[r2SCAN+U] RhFe3O6 (R3, #146): site magnetic moment (max.) = 3.90 Bohr magnetons, spontaneous magnetization = 0.57 T, lowest energy among non-FM spin configurations, referenced to FM = -144 meV per magnetic atom
[r²SCAN] Ba3IrO6 (I4/m) (remark: the magnetic order is undecided): site magnetic moment (max.) = 1.16 Bohr magnetons, spontaneous magnetization = 0.00 T, lowest energy among non-FM spin configurations, referenced to FM = -27 meV per magnetic atom
[r2SCAN+U] TiF2 (P-31m) (remark: the magnetic order is undecided): site magnetic moment (max.) = 1.44 Bohr magnetons, spontaneous magnetization = 0.20 T, lowest energy among non-FM spin configurations, referenced to FM = -26.5 meV per magnetic atom
[r²SCAN] Ti7CoN8 (Fm-3m, #225) (remark: the magnetic order is undecided): site magnetic moment (max.) = 2.09 Bohr magnetons, spontaneous magnetization = 0.20 T, absolute DOS spin polarization at EF = 34 %, lowest energy among non-FM spin configurations, referenced to FM = 2 meV per magnetic atom
[r²SCAN] WIn4O5 (P-1, #2) (remark: the magnetic order is undecided): site magnetic moment (max.) = 0.21 Bohr magnetons, spontaneous magnetization = 0.01 T, absolute DOS spin polarization at EF = 42 %
[r2SCAN+rVV10] Ni2CoP (P42/n, #86) (remark: the magnetic order is undecided): site magnetic moment (max.) = 1.70 Bohr magnetons, spontaneous magnetization = 0.00 T, absolute DOS spin polarization at EF = 0.00 %, lowest energy among non-FM spin configurations, referenced to FM = -3 meV per magnetic atom
[r²SCAN] Sc2Mn3Ni (R-3m): site magnetic moment (max.) = 3.35 Bohr magnetons, spontaneous magnetization = 0.00 T, absolute DOS spin polarization at EF = 0.00 %, lowest energy among non-FM spin configurations, referenced to FM = -80 meV per magnetic atom
[r2SCAN+rVV10] Cr2Y2S5 (P2/c, #13): site magnetic moment (max.) = 3.36 Bohr magnetons, spontaneous magnetization = 0.00 T, lowest energy among non-FM spin configurations, referenced to FM = -35 meV per magnetic atom